W(110) (clean) vs. a-SiO$_2$ (4.1 OH nm⁻²), initial uptake of tricarbonyl(trimethylenemethane)ruthenium after the inhibitor butanal (100 Pa; a layer with a one-molecule gap in each cell wherever it stays), precursor pressure at the surface 10 Pa by transition-state theory on r²SCAN+rVV10 (no better than guessing on published processes) (remark: this method missed its lab check on sticking probabilities; first steps on ideal surfaces, not a film's selectivity; one patch of a glass that a learned potential made; the limits are for a further step that takes 1 s or no time; the reference surface relaxed to a lower form; the slab has a lower form; this approach missed its lab check on selectivity; uptake on W(110) is rough) → lower bound on log10 of the ratio of uptake rates, W(110) to SiO$_2$, at 150 °C 1.8, lower bound on log10 of the ratio of uptake rates, W(110) to SiO$_2$, at 250 °C 1.1, lower bound on log10 of the ratio of uptake rates, W(110) to SiO$_2$, at 350 °C 0.7, orders of magnitude by which uptake on W(110) is faster than on SiO$_2$ at 150 °C, upper limit 4.2, orders of magnitude by which uptake on W(110) is faster than on SiO$_2$ at 250 °C, upper limit 2.6, orders of magnitude by which uptake on W(110) is faster than on SiO$_2$ at 350 °C, upper limit 4.0